Simulation summary

ωB97M-V/C-PCM//B3LYP-D4 gives the aqueous cleavage of the Si-Si bond of Si(OH)-Si at a corner of a ten-atom cage cut from silicon and capped with H, as on a (111) face (a cluster model of silicon) by F⁻ with NH4⁺ (3 further explicit waters, etchant at 1 mol/L, its parts already together, associative path) (remark: this method missed its lab check) a free energy of the pre-reaction complex with respect to the isolated reactants at 25 °C of 19.1 kJ mol⁻¹, a ΔG‡(TS1) vs. separated reactants (Si–F formation, 25 °C) of 49.8 kJ mol⁻¹, a Gibbs free energy at 25 °C of adduct intermediate Int1 referenced to the infinitely separated reactants of 31.4 kJ mol⁻¹, a ΔG of the second intermediate vs. separated reactants (bond broken, new group bound to the center, 25 °C) of 44.0 kJ mol⁻¹, a ΔG‡ for H transfer via TS3 measured from the separated reactants at 25 °C of 67.0 kJ mol⁻¹ and a Gibbs free energy of the product complex relative to the separated reactants at 25 °C of -45.0 kJ mol⁻¹.
r2SCAN-D4/SMD//B3LYP-D4 predicts that HF/H₃PO₄ attack on the Si–O bond of Si(NH₂)(OH)₂–OSiH₃ (SiON cluster model) in water (3 further explicit waters, etchant at 1 mol/L, its parts already together, associative path) (remark: this method missed its lab check) has a free energy of the pre-reaction complex with respect to the isolated reactants at 25 °C of -15.2 kJ mol⁻¹, a ΔG‡(TS1) vs. separated reactants (Si–F formation, 25 °C) of 3.0 kJ mol⁻¹, a Gibbs free energy of the intermediate (adduct) relative to the separated reactants at 25 °C of -38.9 kJ mol⁻¹, a ΔG(separated reactants → TS2) for Si–O bond cleavage with 2 transfers of H at 25 °C of 9.0 kJ mol⁻¹ and a Gibbs free energy of the product complex relative to the separated reactants at 25 °C of -2.4 kJ mol⁻¹.
DLPNO-CCSD(T)/CBS//B3LYP-D4 plus ωB97M-V/SMD solvation gives the splitting of the silicon model compound Si(SiH₃)(OH)₂-SiH₃ at the Si-Si bond by HF in water (no further explicit waters, etchant at 1 mol/L, direct path with no adduct) (remark: this method missed its lab check) a free energy of the pre-reaction complex with respect to the isolated reactants at 25 °C of 6.8 kJ mol⁻¹, a TS Gibbs energy relative to the separated reactants at 25 °C (Si-F formation, Si-Si rupture, H transfer) of 168.3 kJ mol⁻¹ and a Gibbs free energy of the product complex relative to the separated reactants at 25 °C of -131.9 kJ mol⁻¹.
PBE0-D3(BJ)/SMD//B3LYP-D4 gives the aqueous cleavage of the W-O bond of WO2(OH)-OWO2OH (a cluster model of WO3) by H3PO4 (no further explicit waters, etchant at 1 mol/L, a path on which the metal first binds the new group) (remark: this method missed its lab check; includes the metal's uptake of water; the metal may hold too few waters; forms with a further bridge, which can be much lower, were left out) a free energy of the pre-reaction complex with respect to the isolated reactants at 25 °C of -17.0 kJ mol⁻¹, a ΔG‡(TS1) vs. separated reactants (W–O formation, 25 °C) of -4.7 kJ mol⁻¹, a Gibbs free energy of the first intermediate (bond intact, new non-water ligand on the metal) relative to the separated reactants at 25 °C of -21.5 kJ mol⁻¹, a relative free energy of TS2 at 25 °C (W-O bond formation, separated reactants taken as zero) of -2.2 kJ mol⁻¹, a G(INT2) − G(separated reactants) at 25 °C (bond intact, new non-aqua ligand on the metal) of -10.5 kJ mol⁻¹ and a Gibbs free energy of the product complex relative to the separated reactants at 25 °C of 3.0 kJ mol⁻¹.
PBE0-D3(BJ)/SMD//B3LYP-D4 gives the Si-Si oxidation step for SiGe in aqueous H₂O₂ (cluster model: SiF₃-Si(GeH₃)₃) (3 further explicit waters, etchant at 1 mol/L, multistep oxidation) (remark: this method missed its lab check) a free energy of the pre-reaction complex with respect to the isolated reactants at 25 °C of 39.9 kJ mol⁻¹, a first transition-state free energy with respect to infinitely separated reactants (silicon–oxygen bond formation and hydrogen transfer, 25 °C) of 37.3 kJ mol⁻¹, a Gibbs free energy of the intermediate (adduct) relative to the separated reactants at 25 °C of 32.5 kJ mol⁻¹, a Gibbs energy of the second transition state relative to the separated reactants (2 Si-O bonds form, Si-Si breaks, O-O breaks and H transfer, 25 °C) of 50.5 kJ/mol and a Gibbs free energy of the product complex relative to the separated reactants at 25 °C of -472.0 kJ mol⁻¹.
r2SCAN-D4/SMD//B3LYP-D4 gives the aqueous cleavage of the Si-Si bond of SiH(SiH3)(OH)-SiH3 (a cluster model of silicon) by NH2O⁻ (3 further explicit waters, etchant at 1 mol/L, associative path) (remark: this method missed its lab check) a free energy of the pre-reaction complex with respect to the isolated reactants at 25 °C of -21.4 kJ mol⁻¹, a first transition-state free energy with respect to infinitely separated reactants (silicon–oxygen bond formation and hydrogen transfer, 25 °C) of 9.2 kJ mol⁻¹, a Gibbs free energy at 25 °C of adduct intermediate Int1 referenced to the infinitely separated reactants of -8.2 kJ mol⁻¹, a relative Gibbs energy of TS2 (Si-Si cleavage, 25 °C, separated reactants = 0) of 23.4 kJ mol⁻¹, a ΔG of the second intermediate vs. separated reactants (bond broken, new group bound to the center, 25 °C) of 0.8 kJ mol⁻¹ and a ΔG‡ for H transfer via TS3 measured from the separated reactants at 25 °C of -6.1 kJ mol⁻¹.
LC-ωPBE-D3(BJ)/SMD//B3LYP-D4 gives the aqueous cleavage of the Mo-O bond of MoO2(OH)-OMoO2OH (a cluster model of MoO3) by OH⁻ (4 further explicit waters, etchant at 1 mol/L, hydrolysis) (remark: this method missed its lab check; includes the metal's uptake of water; the metal may hold too few waters; forms with a further bridge, which can be much lower, were left out) a free energy of the pre-reaction complex with respect to the isolated reactants at 25 °C of -94.2 kJ mol⁻¹, a Gibbs energy of the activated complex for molybdenum–oxygen bond rupture minus that of the isolated reactants at 25 °C of -51.3 kJ mol⁻¹ and a Gibbs free energy of the product complex relative to the separated reactants at 25 °C of -74.7 kJ mol⁻¹.
DLPNO-CCSD(T)/CBS//B3LYP-D4 plus ωB97M-V/SMD solvation predicts that the aqueous cleavage of the In-P bond of In(OH)2(H2O)-PH2 (a cluster model of InP) by OH⁻ (no further explicit waters, etchant at 1 mol/L, hydrolysis) (remark: this method missed its lab check; includes the metal's uptake of water; the metal may hold too few waters; with so few waters the separated reactants lie too high, so the etchant seems too reactive) has a free energy of the pre-reaction complex with respect to the isolated reactants at 25 °C of -78.4 kJ mol⁻¹, a G_rel of the first TS (In-O forming, In-P breaking) at 25 °C, referenced to the free reactants of 27.6 kJ mol⁻¹, a relative Gibbs energy of the intermediate with respect to the separated reactants, with the bond broken and no new group other than water on the metal, at 25 °C of 21.5 kJ mol⁻¹ and a Gibbs free energy of the product complex relative to the separated reactants at 25 °C of -52.7 kJ mol⁻¹.
DLPNO-CCSD(T)/CBS//B3LYP-D4 plus ωB97M-V/SMD solvation gives the breaking of the Si-O bond by H2O attack on Si(CH₃)F₂-OSiH₃ (a molecular model of low-k organosilicate) in aqueous media (3 further explicit waters, in pure water, associative path) (remark: this method missed its lab check) a free energy of the pre-reaction complex with respect to the isolated reactants at 25 °C of 25.6 kJ mol⁻¹, a ΔG‡(TS1) vs. separated reactants (Si–O formation, 25 °C) of 50.1 kJ mol⁻¹, a Gibbs free energy of the intermediate (adduct) relative to the separated reactants at 25 °C of 48.8 kJ mol⁻¹, a ΔG(separated reactants → TS2) for Si–O bond cleavage with 3 transfers of H at 25 °C of 86.1 kJ mol⁻¹ and a Gibbs free energy of the product complex relative to the separated reactants at 25 °C of 34.1 kJ mol⁻¹.
LC-ωPBE-D3(BJ)/SMD//B3LYP-D4 gives the breaking of the Si-O bond in a cluster model of SiO₂, Si(OH)₃-OSi(OH)₃, on reaction with H₃PO₄ in the aqueous phase (4 further explicit waters, etchant at 1 mol/L, associative path) (remark: this method missed its lab check) a free energy of the pre-reaction complex with respect to the isolated reactants at 25 °C of 11.5 kJ mol⁻¹, a first transition-state free energy with respect to infinitely separated reactants (silicon–oxygen bond formation and hydrogen transfer, 25 °C) of 58.8 kJ mol⁻¹, a Gibbs free energy of the intermediate (adduct) relative to the separated reactants at 25 °C of 30.7 kJ mol⁻¹, a ΔG(separated reactants → TS2) for Si–O bond cleavage with 4 transfers of H at 25 °C of 68.2 kJ mol⁻¹ and a Gibbs free energy of the product complex relative to the separated reactants at 25 °C of 14.9 kJ mol⁻¹.
LC-ωPBE-D3(BJ)/SMD//B3LYP-D4 predicts that the F⁻/NH₄⁺ etching of the Si-H bond of the SiH(GeH₃)₂-H cluster (model for SiGe) in water (3 further explicit waters, etchant at 1 mol/L, its parts already together, associative path) (remark: this method missed its lab check) has a free energy of the pre-reaction complex with respect to the isolated reactants at 25 °C of 25.2 kJ mol⁻¹, a ΔG‡(TS1) vs. separated reactants (Si–F formation, 25 °C) of 70.1 kJ mol⁻¹, a Gibbs free energy of the intermediate (adduct) relative to the separated reactants at 25 °C of 60.4 kJ mol⁻¹, a relative Gibbs energy of TS2 (Si-H cleavage and H transfer, 25 °C, separated reactants = 0) of 103.4 kJ mol⁻¹ and a Gibbs free energy of the product complex relative to the separated reactants at 25 °C of -1.1 kJ mol⁻¹.
r2SCAN-D4/SMD//B3LYP-D4 gives the aqueous cleavage of the Al-N bond of Al(OH)F(H2O)-NHAl(OH)2(H2O) (a cluster model of AlN) by HCl (3 further explicit waters, etchant at 1 mol/L, its parts already together, a path on which the metal first binds the new group) (remark: this method missed its lab check; includes the metal's uptake of water; the metal may hold too few waters; forms with a further bridge, which can be much lower, were left out) a free energy of the pre-reaction complex with respect to the isolated reactants at 25 °C of -61.5 kJ mol⁻¹, a ΔG‡(TS1) vs. separated reactants (Al–Cl formation, 25 °C) of -9.8 kJ mol⁻¹, a G_rel of the intermediate after coordination of a new non-water ligand to the metal and before bond cleavage (25 °C, reference: separated reactants) of -35.1 kJ mol⁻¹, a ΔG(TS2, Al–N cleavage + H transfer) vs. separated reactants at 25 °C of 22.7 kJ mol⁻¹ and a Gibbs free energy of the product complex relative to the separated reactants at 25 °C of -83.4 kJ mol⁻¹.
ωB97M-V/SMD//B3LYP-D4 gives the NH₃-promoted aqueous hydrolysis of the Si-Si bond of SiH₂(OH)-SiH₃ (Si cluster model) (3 further explicit waters, etchant at 1 mol/L, associative path) (remark: this method missed its lab check) a free energy of the pre-reaction complex with respect to the isolated reactants at 25 °C of 21.8 kJ mol⁻¹, a first transition-state free energy with respect to infinitely separated reactants (silicon–oxygen bond formation and hydrogen transfer, 25 °C) of 49.0 kJ mol⁻¹, a Gibbs free energy at 25 °C of adduct intermediate Int1 referenced to the infinitely separated reactants of 43.1 kJ mol⁻¹, a relative Gibbs energy of TS2 (Si-Si cleavage, 25 °C, separated reactants = 0) of 53.4 kJ mol⁻¹, a ΔG of the second intermediate vs. separated reactants (bond broken, new group bound to the center, 25 °C) of 27.8 kJ mol⁻¹ and a ΔG‡ for H transfer via TS3 measured from the separated reactants at 25 °C of 31.5 kJ mol⁻¹.
DLPNO-CCSD(T)/CBS//B3LYP-D4 plus ωB97M-V/SMD solvation predicts that the aqueous cleavage of the Zr-N bond of ZrF3-NH2 (a cluster model of the oxidised surface of a nitride of Zr) by OH⁻ (3 further explicit waters, etchant at 1 mol/L, hydrolysis) (remark: this method missed its lab check; includes the metal's uptake of water; the metal may hold too few waters) has a free energy of the pre-reaction complex with respect to the isolated reactants at 25 °C of -195.2 kJ mol⁻¹, a Gibbs energy of the activated complex for zirconium–nitrogen bond rupture minus that of the isolated reactants at 25 °C of -144.0 kJ mol⁻¹ and a Gibbs free energy of the product complex relative to the separated reactants at 25 °C of -180.1 kJ mol⁻¹.
r2SCAN-D4/SMD//B3LYP-D4 predicts that the cleavage of the Si–O bond in the Zr silicate model cluster SiF₃-OZr(OH)₃ by aqueous H₃PO₄ (3 further explicit waters, etchant at 1 mol/L, associative path) (remark: this method missed its lab check; includes the metal's uptake of water; the metal may hold too few waters; forms with a further bridge, which can be much lower, were left out) has a free energy of the pre-reaction complex with respect to the isolated reactants at 25 °C of -56.2 kJ mol⁻¹, a ΔG‡(TS1) vs. separated reactants (Si–O formation, 25 °C) of -20.1 kJ mol⁻¹, a Gibbs free energy at 25 °C of adduct intermediate Int1 referenced to the infinitely separated reactants of -57.9 kJ mol⁻¹, a relative Gibbs energy of TS2 (2 H transfers, 25 °C, separated reactants = 0) of -26.5 kJ mol⁻¹, a G_rel of intermediate 2 (adduct, 25 °C, reference: reactants at infinite separation) of -33.7 kJ mol⁻¹ and a Gibbs free energy of the product complex relative to the separated reactants at 25 °C of -5.2 kJ mol⁻¹.
r2SCAN-D4/SMD//B3LYP-D4 predicts that the aqueous cleavage of the Ge-H bond of GeH2(SiH3)-H (a cluster model of SiGe) by OH⁻ with N(CH3)4⁺ (3 further explicit waters, etchant at 1 mol/L, its parts already together, direct path with no adduct) (remark: this method missed its lab check) has a free energy of the pre-reaction complex with respect to the isolated reactants at 25 °C of 25.6 kJ mol⁻¹, a relative Gibbs energy ΔG of the intermediate (bond cleaved, incoming group bound to the central atom, 25 °C, separated reactants as zero) of 103.9 kJ mol⁻¹ and a Gibbs free energy of the product complex relative to the separated reactants at 25 °C of 11.2 kJ mol⁻¹.
PBE0-D3(BJ)/SMD//B3LYP-D4 gives the Si(OH)F₂-CH₃ + H₂O₂ reaction in water (Si–C bond oxidation, low-k OSG cluster model) (3 further explicit waters, etchant at 1 mol/L, multistep oxidation) (remark: this method missed its lab check) a free energy of the pre-reaction complex with respect to the isolated reactants at 25 °C of 19.8 kJ mol⁻¹, a Gibbs free energy of the intermediate (adduct) relative to the separated reactants at 25 °C of 58.9 kJ mol⁻¹, a Gibbs energy of TS II relative to the separated reactants, C–O bond formation, Si–C bond cleavage, O–O bond cleavage and H transfer, 25 °C of 129.1 kJ mol⁻¹ and a Gibbs free energy of the product complex relative to the separated reactants at 25 °C of -311.9 kJ mol⁻¹.
LC-ωPBE-D3(BJ)/SMD//B3LYP-D4 predicts that the aqueous cleavage of the Sn-O bond of Sn(CH3)2(OH)-OSn(OH)2CH3 (a cluster model of a tin-oxo resist) by F⁻ (3 further explicit waters, etchant at 1 mol/L, a path on which the metal first binds the new group) (remark: this method missed its lab check; includes the metal's uptake of water; the metal may hold too few waters; forms with a further bridge, which can be much lower, were left out) has a free energy of the pre-reaction complex with respect to the isolated reactants at 25 °C of 13.9 kJ mol⁻¹, a G_rel of the first TS (Sn-F forming, Sn-O breaking) at 25 °C, referenced to the free reactants of 21.1 kJ mol⁻¹, a G_rel of the intermediate after coordination of a new non-water ligand to the metal and before bond cleavage (25 °C, reference: separated reactants) of -0.3 kJ mol⁻¹ and a Gibbs free energy of the product complex relative to the separated reactants at 25 °C of 18.0 kJ mol⁻¹.
LC-ωPBE-D3(BJ)/SMD//B3LYP-D4 predicts that the wet-etch reaction in which liquid water breaks the Si-Si bond of silicon modeled as a Si(OH)₃-SiH₂SiH₃ cluster (3 further explicit waters, in pure water, associative path) (remark: this method missed its lab check) has a free energy of the pre-reaction complex with respect to the isolated reactants at 25 °C of 10.0 kJ mol⁻¹, a Gibbs free energy at 25 °C of adduct intermediate Int1 referenced to the infinitely separated reactants of 51.9 kJ mol⁻¹, a G_TS2 − ΣG(isolated reactants) at 25 °C (cleavage of the Si–Si bond and transfer of H) of 104.5 kJ mol⁻¹, a ΔG of the second intermediate vs. separated reactants (bond broken, new group bound to the center, 25 °C) of 70.9 kJ mol⁻¹, a relative free energy of TS3 (2 H transfers, 25 °C, isolated reactants = 0) of 77.8 kJ mol⁻¹ and a Gibbs free energy of the product complex relative to the separated reactants at 25 °C of -79.2 kJ mol⁻¹.
PBE0-D3(BJ)/SMD//B3LYP-D4 predicts that rupture of the Si-N bond of Si(NH₂)(OH)₂-NHSiH₃ (cluster model of silicon nitride) in aqueous solution by the anion HO₂⁻ with its O-O bond kept (3 further explicit waters, etchant at 1 mol/L, associative path) (remark: this method missed its lab check) has a free energy of the pre-reaction complex with respect to the isolated reactants at 25 °C of -6.3 kJ mol⁻¹, a ΔG‡(TS1) vs. separated reactants (Si–O formation, 25 °C) of 33.4 kJ mol⁻¹, a Gibbs free energy at 25 °C of adduct intermediate Int1 referenced to the infinitely separated reactants of 18.4 kJ mol⁻¹, a relative free energy of the second transition structure (H transfer) at 25 °C, with the sum of the isolated reactants set to zero of 35.0 kJ mol⁻¹, a G_rel of intermediate 2 (adduct, 25 °C, reference: reactants at infinite separation) of 29.2 kJ mol⁻¹ and a G_rel of the 3rd TS (Si-N bond-breaking step, T = 25 °C, zero at isolated reactants) of 34.0 kJ mol⁻¹.
LC-ωPBE-D3(BJ)/SMD//B3LYP-D4 gives OH⁻ attack on a GeH₂(SiH₃)-SiH₃ cluster representing SiGe with Ge–Si bond rupture in aqueous medium (6 further explicit waters, etchant at 1 mol/L, direct path with no adduct) (remark: this method missed its lab check) a free energy of the pre-reaction complex with respect to the isolated reactants at 25 °C of 31.6 kJ mol⁻¹, a relative Gibbs energy ΔG of the intermediate (bond cleaved, incoming group bound to the central atom, 25 °C, separated reactants as zero) of 120.4 kJ mol⁻¹, a relative free energy of the second transition structure (H transfer) at 25 °C, with the sum of the isolated reactants set to zero of 130.5 kJ mol⁻¹ and a Gibbs free energy of the product complex relative to the separated reactants at 25 °C of 25.4 kJ mol⁻¹.
r2SCAN-D4/SMD//B3LYP-D4 predicts that the aqueous cleavage of the Si-N bond of Si(NH2)(OH)2-NH2 (a cluster model of silicon nitride) by F⁻ with NH4⁺ (3 further explicit waters, etchant at 1 mol/L, its parts already together, associative path) (remark: this method missed its lab check) has a free energy of the pre-reaction complex with respect to the isolated reactants at 25 °C of 9.6 kJ mol⁻¹, a ΔG‡(TS1) vs. separated reactants (Si–F formation, 25 °C) of 35.2 kJ mol⁻¹, a Gibbs free energy at 25 °C of adduct intermediate Int1 referenced to the infinitely separated reactants of 20.8 kJ mol⁻¹, a G_rel of intermediate 2 (adduct, 25 °C, reference: reactants at infinite separation) of -23.4 kJ mol⁻¹, a G_rel of the 3rd TS (Si-N bond-breaking step, T = 25 °C, zero at isolated reactants) of 1.6 kJ mol⁻¹ and a Gibbs free energy of the product complex relative to the separated reactants at 25 °C of -61.1 kJ mol⁻¹.
PBE0-D3(BJ)/SMD//B3LYP-D4 gives the Si-O bond-breaking step in wet etching of low-k SiCOH (modeled by the Si(CH₃)₂(OH)-OSi(OH)₃ cluster) by aqueous H₂F₃⁻ (3 further explicit waters, etchant at 1 mol/L, associative path) (remark: this method missed its lab check) a free energy of the pre-reaction complex with respect to the isolated reactants at 25 °C of -6.8 kJ mol⁻¹, a first transition-state free energy with respect to infinitely separated reactants (silicon–fluorine bond formation and hydrogen transfer, 25 °C) of 72.7 kJ mol⁻¹, a Gibbs free energy of the intermediate (adduct) relative to the separated reactants at 25 °C of 68.4 kJ mol⁻¹, a ΔG‡(TS2) with respect to the separated reactants for Si–O bond scission at 25 °C of 72.0 kJ mol⁻¹ and a Gibbs free energy of the product complex relative to the separated reactants at 25 °C of -3.1 kJ mol⁻¹.
PBE0-D3(BJ)/SMD//B3LYP-D4 gives the Si-N cleavage reaction in the SiN_x wet etch by aqueous HF (model cluster Si(OH)₃-NHSiH₃) (1 further explicit water, etchant at 1 mol/L, associative path) (remark: this method missed its lab check) a free energy of the pre-reaction complex with respect to the isolated reactants at 25 °C of 19.0 kJ mol⁻¹, a ΔG‡(TS1) vs. separated reactants (Si–F formation, 25 °C) of 63.7 kJ mol⁻¹, a Gibbs free energy of the intermediate (adduct) relative to the separated reactants at 25 °C of -12.3 kJ mol⁻¹, a ΔG‡(TS2) with respect to the separated reactants for Si–N bond scission at 25 °C of -5.9 kJ mol⁻¹ and a Gibbs free energy of the product complex relative to the separated reactants at 25 °C of -38.3 kJ mol⁻¹.